r²SCAN predicts that P substituting for Si at the (211) twin boundary in C11b WSi2 (one solute atom per 0.85 nm²) (remark: not checked against measurements) has a ΔW$_{sep}$ per solute atom (Rice-Wang), solute at the most stable site of either fracture surface, negative for embrittlement of -0.82 eV, a work of separation with solute minus that without, per area (solute at the most stable site of either fracture surface) of -0.15 J m-2 and a surface segregation energy from a substitutional site in bulk WSi$_2$, solute at its most stable site on either fracture surface (negative if bound) of -1.38 eV.